When orthorhombic InAl2NP2 (space group Imm2) is calculated with PBEsol, the transverse speed of sound in a polycrystal is 3.629 km/s and the elastic Debye temperature is 458.6 K.
When orthorhombic ordered In0.4Al0.4Ga0.2Sb0.8As0.2 (space group Imm2) is calculated with HSE06, the calculated band gap is 0.68 eV.
When orthorhombic GeTiO4 (space group C2221) (in the GeSiO4 lattice) is calculated with PBEsol+DMFT, the largest lasting moment of a d shell in the paramagnet is 0.000 μB and the largest instantaneous moment of a d shell is 1.205 μB.
In experiments on B6Si (phase not stated), the formation enthalpy is -122 kJ/mol. When B6Si (space group R-3m) is calculated with SCAN (remark: doubtful: it includes the strain energy of another functional's geometry), the formation energy is 0.04 eV/atom.
When trigonal Hg2Zn4S3Se3 (space group P3m1) (uniaxially strained by +1% along [0001]) is calculated with Stillinger-Weber (force field), the volume is 23.1 Å³/atom.
When Fe2CoSn3 (space group Cmmm) is calculated with r2SCAN, the density of states within about 0.2 eV of the Fermi level is 0.597 states/eV per atom, the spin polarisation near the Fermi level is -32.29 % and the largest spin moment on one atom is 2.707 μB.
When orthorhombic ordered Cs0.25Rb0.5Li0.25F (space group Imm2) is calculated with PET-MAD-S 1.6 (machine-learned potential), the shear modulus (Hill average) is 10.28 GPa, the Young's modulus (Hill average) is 27.68 GPa, the Poisson's ratio (Hill average) is 0.347, the longitudinal speed of sound in a polycrystal is 3.318 km/s, the transverse speed of sound in a polycrystal is 1.606 km/s and the elastic Debye temperature is 197.5 K.
We ran MACE-MPA-0 (machine-learned potential) on monoclinic In3AlNP3 (space group Cm) and found that its volume is 21.4 Å³/atom.
We ran SevenNet-0 (machine-learned potential) on MnRuNiAl (space group F-43m) (+2.25% uniaxial strain along [001], other dimensions held) (remark: without LO-TO splitting) and found that its highest zone-center phonon frequency is 271 cm-1.
When trigonal HfRePtSe6 (space group P3m1) (in the HfZrPtSe6 lattice) is calculated with r2SCAN, the net magnetic moment is 0.31 μB/atom.
When LiAlSe2 (space group I4/mcm) is calculated with r2SCAN, the volume is 21.4 Å³/atom.
When orthorhombic Ag3In (space group Pmm2) is calculated with HSE06 (remark: doubtful: the k-mesh, or the interpolation on it, may be too coarse), the density of states within about 0.2 eV of the Fermi level is 0.289 states/eV per atom.